Simulation summary

Task: estimate the PBE0+D3(BJ)-ATM result for Mg4GeSiO8 (F-43m) (at the lattice parameters of Mg4SnSiO8).
Answer: theoretical lowest direct bandgap 6.069 eV

Task: estimate the GW (G0W0@PBE) result for α-NaAlH4 ((001) plane strained biaxially by -4.5%, remaining dimensions unchanged).
Answer: theoretical lowest direct bandgap 6.922 eV

Q: What does optB88-vdW give for GeSi4C5 (P3m1) (at the lattice parameters of SnSi4C5)?
A: The theoretical lowest direct bandgap is 3.092 eV.

Task: estimate the r2SCAN+SOC result for VHf2IrO8 (Imm2) (at p = 10 GPa) (remark: doubtful: the gap is so narrow that the bands may be crossed or inverted).
Answer: theoretical lowest direct bandgap 0.079 eV

Q: What does HSE06@PBE give for a sheet of SnSe?
A: The theoretical lowest direct bandgap is 1.179 eV.

Q: What does DFT (r2SCAN) give for W2SeTe3 (P3m1)?
A: The theoretical lowest direct bandgap is 0.915 eV.

Task: estimate the DFT (PBEsol) result for Ge9Si (I-4m2) (-2.4% isotropic strain within the (001) plane).
Answer: theoretical lowest direct bandgap 0.405 eV

Q: What does HSE06@PBE give for CuPt-ordered Ga2PAs (+0.75% isotropic strain within the (11-20) plane)?
A: The theoretical lowest direct bandgap is 1.680 eV.
In the lab, GaP0.5As0.5 (alloy, F-43m) shows a smallest direct gap of 2.04 eV (polycrystal, 1e+17 carriers per cm³, 300 K, electroreflectance).

Q: What does HSE03 give for BaCaHf2O6 (Amm2)?
A: The theoretical lowest direct bandgap is 5.386 eV.

Q: What does GW (G0W0@LDA) give for CsKMgSe2 (P-4m2) (at the lattice parameters of CsKMgTe2)?
A: The theoretical lowest direct bandgap is 2.029 eV.

Task: estimate the HSE06@PBE result for LiBeAs (P4/nmm).
Answer: theoretical lowest direct bandgap 1.952 eV

Task: estimate the DFT (PBE) result for Si5C4Ge (I-4) (+0.5% isotropic strain within the (001) plane).
Answer: theoretical lowest direct bandgap 1.111 eV